Calculated properties

[r²SCAN] CoPtAg₂Al₄ (space group P4mm, no. 99): density of states within about 0.2 eV of the Fermi energy = 0.234 states/eV per atom, spin polarization near the Fermi level = 4.68 %, shear modulus (VRH average) = 48.80 GPa, polycrystalline Young's modulus (Hill) = 130.5 GPa, elastic constant C11 = 190.6 GPa, elastic constant C12 = 99.81 GPa
[r²SCAN+D3(BJ)] HfZr₂TaSe₈ (space group P2/m, no. 10), +2.4% uniaxial strain along [100], other dimensions held: density of states within about 0.4 eV of the Fermi energy = 0.315 states/eV per atom, elastic strain energy = 5.304 meV atom⁻¹, σ (uniaxial, tension positive) = 2.888 GPa